Calculated properties

Crystal	Space group	System	Theory	Result
Au5Ag	P-6m2	Ga substituting for Au (site 3 of 3), 20% Ga	TASK	density of electronic states g(E) within roughly 0.4 eV on either side of the Fermi level 0.246 states/eV per atom
Sc₆Ir₅Pt	#65	-	vdW-DF2	density of electronic states g(E) within roughly 0.4 eV on either side of the Fermi level 0.410 states/eV per atom
Ca₂RhPdN	#123	-	r2SCAN	density of electronic states g(E) within roughly 0.4 eV on either side of the Fermi level 0.418 states/eV per atom
AgInSe2	R-3m	Sc substituting for Ag, 25% Sc	BEEF-vdW	density of electronic states g(E) within roughly 0.4 eV on either side of the Fermi level 0.250 states/eV per atom
gamma titanium aluminide	-	substitutional gadolinium on the titanium site, on 1 of 16 sublattice sites	PBEsol+SOC	density of electronic states g(E) within roughly 0.4 eV on either side of the Fermi level 0.901 states/eV per atom; total spin magnetic moment of the cell 7.364 Bohr magnetons; largest local magnetic moment (spin contribution) 6.867 Bohr magnetons; maximum magnitude of the site-projected orbital moment 0.015 Bohr magnetons
Au₂Ag	#62	-	r2SCAN	density of electronic states g(E) within roughly 0.4 eV on either side of the Fermi level 0.259 states/eV per atom
Nb₅WC₂N₄	#156	-	OFR2	density of electronic states g(E) within roughly 0.4 eV on either side of the Fermi level 0.296 states/eV per atom
YRuPdSi₂	#119	-	TM	density of electronic states g(E) within roughly 0.4 eV on either side of the Fermi level 0.442 states/eV per atom
RhZn₂Al₆	#157	neutral aluminum vacancy (13-fold site), supercell size: 27 atoms	OFR2	density of electronic states g(E) within roughly 0.4 eV on either side of the Fermi level 0.355 states/eV per atom
Zr6FeSn2	P-62m	-	GAM	density of electronic states g(E) within roughly 0.4 eV on either side of the Fermi level 0.998 states/eV per atom
Ca₂Rh₃PtSn₄	#115	neutral rhodium vacancy (5-fold site), supercell size: 30 atoms	SCAN	density of electronic states g(E) within roughly 0.4 eV on either side of the Fermi level 0.517 states/eV per atom
TiAu2Sn	P4/mmm	-	rev-vdW-DF2	density of electronic states g(E) within roughly 0.4 eV on either side of the Fermi level 0.702 states/eV per atom